Simulation summary

We ran HSE06 on BaSrS2O8 in P-3m1, no. 164 and found that its energy of formation is -2.38 eV/atom.

When Cu9ZnGa2 in P4/mmm, no. 123 is calculated with PBEsol, the energy of formation is -0.11 eV/atom.

When Cd2MgSSe2 in P-3m1, no. 164 is calculated with PET-OMAD-S (machine-learned potential), the energy of formation is -0.74 eV/atom.

We ran BEEF-vdW on Au2AgCu2Ga2 in C2/m (remark: doubtful: it includes the strain energy of another functional's geometry) and found that its energy of formation is -0.04 eV/atom.